DFT results

| formula | case | theory | remark | adsorption energy (negative if bound) [eV] |
|---|---|---|---|---|
| SiMe3(OH) adsorbed on hydroxylated α-Al2O3(0001), with 15.3 bridging OH per nm² | coverage 0.73 per nm², intact | ωB97M-V//r²SCAN+rVV10 | not checked against measurements | -0.91 |